Simulation summary

Crystal  System  Method  Remark  Result
amorphous SiO$_2$ with a methylated surface, used as a model of SiOCH, having 2.8 Si-CH$_3$ and 1.4 OH per square nanometer  reaction [CH3O3S]* + Ru(tmm)(CO)3 → [CH3O3S]Ru(tmm)(CO)2* + CO (Ru(tmm)(CO)3 = tricarbonyl(trimethylenemethane)ruthenium) at a full inhibitor layer of methanesulfonic acid (bound by MeSO3H + OH* → CH3SO3* + H2O; 0.7 per nm²), lateral cell area 1.45 nm², under 10 Pa of gas  transition-state theory on optB88-vdW//r2SCAN+rVV10  not checked against measurements; an unconfirmed saddle; one patch of a glass that a learned potential made; the slab may have a lower form; with estimated vibrations  log10 of the rate constant of the reaction from the adsorbed state in s⁻¹ (250 °C) -4.7
amorphous HfO2 with 6.7 OH per nm²  reaction O-H* + HfI4 → O-HfI3* + HI at a full inhibitor layer of butylphosphonic acid (bound by BuPO3H2 + OH* → PC4H10O3* + H2O; 3.3 per nm²), less one molecule per cell,, 1.19 nm² cell, gas at 10 Pa  transition-state theory on HSE06-D3(BJ)//r2SCAN+rVV10  not checked against measurements; from a constrained structure, not a true saddle; one patch of a glass that a learned potential made; the products lie above the transition state; with estimated vibrations  log10 of the rate constant of the reaction from the adsorbed state in s⁻¹ (250 °C) 3.0
amorphous Al$_2$O$_3$ surface bearing 7.2 OH groups per nm²  reaction O-H* + WCl5 → O-WCl4* + HCl at a full inhibitor layer of aniline (bound by aniline + OH* → C6H6N* + H2O; 4.5 per nm²), less one molecule per cell,, lateral cell area 1.11 nm², under 10 Pa of gas  transition-state theory on rev-vdW-DF2//r2SCAN+rVV10  not checked against measurements; a surface atom is drawn up, over an unknown barrier; an unconfirmed saddle; one patch of a glass that a learned potential made; the slab has a lower form; with estimated vibrations  log10 of the rate constant of the reaction from the adsorbed state in s⁻¹ (400 °C) -1.0
a-Si$_3$N$_4$ with 4.3 NH$_2$/nm² and 4.3 NH/nm²  reaction Mo(CO)6 → Mo(CO)5* + CO at a full inhibitor layer of acetic acid (bound by AcOH + NH2* → C2H3O2* + NH3; 4.3 per nm²), less one molecule per cell,, lateral cell area 1.16 nm², under 10 Pa of gas  transition-state theory on ωB97M-V//r2SCAN+rVV10  not checked against measurements; its edge-sharing tetrahedra may be unusually reactive; one patch of a glass that a learned potential made; the slab has a lower form; with estimated vibrations  log10 of the rate constant of the reaction from the adsorbed state in s⁻¹ (250 °C) 1.3
bare Ru(0001) surface  reaction aniline → C6H6N* + H* (by C-H scission), lateral cell area 1.01 nm², under 10 Pa of gas  transition-state theory on optB88-vdW//r2SCAN+rVV10  r2SCAN+rVV10 missed its lab check on sticking probabilities  log10 of the rate constant of the reaction from the adsorbed state in s⁻¹ (250 °C) 5.0
amorphous TiO2 with 4.1 OH per nm²  reaction O-H* + Ru(cymene)(chd) → O-Ru(chd)(cymene·H)* (Ru(cymene)(chd) = (1,3-cyclohexadiene)(p-cymene)ruthenium), 1.46 nm² cell, gas at 10 Pa  transition-state theory on optB88-vdW//r2SCAN+rVV10  r2SCAN+rVV10 missed its lab check on sticking probabilities; a lower path may exist; one patch of a glass that a learned potential made; with estimated vibrations  log10 of the rate constant of the reaction from the adsorbed state in s⁻¹ (250 °C) -1.8